Task: estimate the r2SCAN result for Ni_Si at the (113) twin boundary in C54 TiSi2 (substituting on the most open Si site, one solute atom per 0.72 nm², with a the shortest axis and c the longest) (remark: not checked against measurements; the solute relaxes over 1 Å off that site).
Answer: segregation energy relative to a substitutional site in bulk TiSi2 (negative = favorable segregation) -1.44 eV